Simulation summary

In the lab, GaAs0.75Sb0.25 (alloy, F-43m) shows a band gap of 1.08 eV (film, 300 K, photoemission). Within r²SCANh, cubic Ga4SbAs3 (space group P-43m) (using the In4SbAs3 cell parameters) (remark: doubtful: the run may have ended in a false, metastable or unconverged electronic or spin state) is found to have a calculated minimum vertical band gap of 0.214 eV.
rhombohedral Pt4GeSi3 (space group R3) (using the Ni4GeSi3 cell parameters) was studied in DFT-PBE, where its electronic DOS in a window of about ±0.2 eV centered on the Fermi energy equals 0.250 states/eV per atom.